Calculated properties

HSE06 predicts that rhombohedral CeAgTeSe (R-3m) has a theoretical least direct gap of 2.42 eV.
r²SCAN predicts that cubic perovskite RbZnF3 (Pm-3m) has a theoretical least direct gap of 6.22 eV.
HSE06 predicts that monoclinic Ba2SrNpS6 (P21/c) has a theoretical least direct gap of 1.76 eV.
HSE06 predicts that monoclinic Sr6PN2F3 (C2/m) has a theoretical least direct gap of 2.10 eV and a theoretical band gap with spin-orbit coupling of 1.96 eV.